r2SCAN meta-GGA run on MoWS4 (Pnma) finished: E_form = -0.9 eV/atom